DFT results

formula & symmetry & system & theory & V/N [Å³ per atom] \\
\hline
Cd$_3$S$_2$Te & Cm, no. 8 & P1-type ordering & r2SCAN meta-GGA & 28.5 \\
SnSc$_2$ZnO$_6$ & R3, no. 146 & - & DFT (PBEsol) & 11.6 \\
BiY$_2$S & Fd$\bar{3}$m, no. 227 & - & PET-OMat-S (machine-learned potential) & 26.2 \\
PtCo$_6$Ge$_4$ & P3m1, no. 156 & -3% biaxial strain parallel to (0001) & PET-OMat-S (machine-learned potential) & 13.0 \\